With r²SCAN+rVV10//rev-vdW-DF2, we obtain for the NO(ads) layer on hex-MoSi2(10-11) (Si-term.) (surface cell area 1.07 nm²) (remark: not checked against measurements; the surface itself rearranges; at best metastable in rev-vdW-DF2) a mean adsorption energy per adsorbate at 7.5 per nm² (negative values mean binding) of -2.02 eV and a mean adsorption energy per adsorbate at 9.4 per nm² (negative values mean binding) of -1.88 eV.
Calculations on an overlayer of C6H6 on Si-terminated TiSi(210) (b < c < a setting) (surface cell area 1.95 nm²) with optB88-vdW//rev-vdW-DF2 (remark: not checked against measurements) yield a mean adsorption energy per adsorbate at 0.5 per nm² (negative values mean binding) of -0.74 eV, a mean adsorption energy per adsorbate at 1.0 per nm² (negative values mean binding) of -0.74 eV, a mean adsorption energy per adsorbate at 1.5 per nm² (negative values mean binding) of -0.74 eV, a mean adsorption energy per adsorbate at 2.1 per nm² (negative values mean binding) of -0.76 eV, a mean adsorption energy per adsorbate at 2.6 per nm² (negative values mean binding) of -0.74 eV and a mean adsorption energy per adsorbate at 3.1 per nm² (negative values mean binding) of -0.73 eV.
Calculations on an adlayer of NO on Si-terminated IrSi(011) (axes b < a < c) (surface cell area 1.57 nm²) with RPBE//rev-vdW-DF2 (remark: not checked against measurements; the surface itself rearranges; lies above a mixture of thinner and denser layers in rev-vdW-DF2) yield a mean adsorption energy per adsorbate at 8.9 per nm² (negative values mean binding) of -0.66 eV and a mean adsorption energy per adsorbate at 9.5 per nm² (negative values mean binding) of -0.59 eV.
With RPBE//rev-vdW-DF2, we obtain for an adlayer of PhMe on Mo(110) (surface cell area 1.75 nm²) (remark: not checked against measurements) a mean adsorption energy per adsorbate at 0.6 per nm² (negative values mean binding) of -0.88 eV, a mean adsorption energy per adsorbate at 1.1 per nm² (negative values mean binding) of -0.82 eV, a mean adsorption energy per adsorbate at 1.7 per nm² (negative values mean binding) of -0.71 eV and a mean adsorption energy per adsorbate at 2.3 per nm² (negative values mean binding) of -0.48 eV.
With RPBE//rev-vdW-DF2, we obtain for adsorbed CO on the (211) surface of rhodium (surface cell area 1.07 nm²) a mean adsorption energy per adsorbate at 0.9 per nm² (negative values mean binding) of -1.75 eV, a mean adsorption energy per adsorbate at 5.6 per nm² (negative values mean binding) of -1.68 eV, a mean adsorption energy per adsorbate at 7.5 per nm² (negative values mean binding) of -1.60 eV, a mean adsorption energy per adsorbate at 9.4 per nm² (negative values mean binding) of -1.49 eV, a mean adsorption energy per adsorbate at 11.2 per nm² (negative values mean binding) of -1.34 eV and a mean adsorption energy per adsorbate at 13.1 per nm² (negative values mean binding) of -1.12 eV.
With r²SCAN+rVV10//rev-vdW-DF2, we obtain for a CH3 adsorbate layer on the Al-terminated (110) surface of γ-TiAl (surface cell area 1.37 nm²) (remark: not checked against measurements; the surface itself rearranges; at best metastable in rev-vdW-DF2; the slab's lower magnetic state isn't used) a mean adsorption energy per adsorbate at 8.8 per nm² (negative values mean binding) of -1.76 eV, a mean adsorption energy per adsorbate at 11.7 per nm² (negative values mean binding) of -1.68 eV and a mean adsorption energy per adsorbate at 14.6 per nm² (negative values mean binding) of -1.23 eV.
Calculations on CH3 adlayer on the Ru/Si-terminated RuSi(110) surface (CsCl structure) (surface cell area 0.97 nm²) with rev-vdW-DF2 (remark: not checked against measurements) yield a mean adsorption energy per adsorbate at 1.0 per nm² (negative values mean binding) of -1.84 eV, a mean adsorption energy per adsorbate at 4.1 per nm² (negative values mean binding) of -1.88 eV, a mean adsorption energy per adsorbate at 6.2 per nm² (negative values mean binding) of -1.82 eV, a mean adsorption energy per adsorbate at 7.2 per nm² (negative values mean binding) of -1.81 eV, a mean adsorption energy per adsorbate at 8.2 per nm² (negative values mean binding) of -1.78 eV and a mean adsorption energy per adsorbate at 9.3 per nm² (negative values mean binding) of -1.68 eV.
Calculations on PF3 on CoSi2(110) with mixed Co/Si termination (surface cell area 1.21 nm²) with r²SCAN+rVV10//rev-vdW-DF2 (remark: not checked against measurements; at best metastable in rev-vdW-DF2; a forced packing, past saturation) yield a mean adsorption energy per adsorbate at 6.6 per nm² (negative values mean binding) of -1.14 eV.
Calculations on the CO-covered Mo/N-terminated β-Mo2N(001) surface (surface cell area 1.08 nm²) with r²SCAN+rVV10//rev-vdW-DF2 (remark: not checked against measurements; the surface itself rearranges; at best metastable in rev-vdW-DF2) yield a mean adsorption energy per adsorbate at 14.8 per nm² (negative values mean binding) of -1.23 eV.
Calculations on adsorbed CH3 on the (111) surface of nickel (surface cell area 0.85 nm²) with rev-vdW-DF2 (remark: not checked against measurements; the surface itself rearranges; a forced packing, past saturation) yield a mean adsorption energy per adsorbate at 11.8 per nm² (negative values mean binding) of -1.36 eV.
Calculations on molecularly adsorbed 1,3-cyclohexadiene on Ru (10-15) (1.69 nm² cell, chd: 1,3-cyclohexadiene) with RPBE//rev-vdW-DF2 (remark: not checked against measurements; a forced packing, past saturation) yield a mean adsorption energy per adsorbate at 3.5 per nm² (negative values mean binding) of 0.08 eV.
Calculations on an adlayer of CH3 on Si-terminated Mo5Si3(110) (1.01 nm² cell) with optB88-vdW//rev-vdW-DF2 (remark: not checked against measurements; a forced packing, past saturation) yield a mean adsorption energy per adsorbate at 11.9 per nm² (negative values mean binding) of -1.56 eV.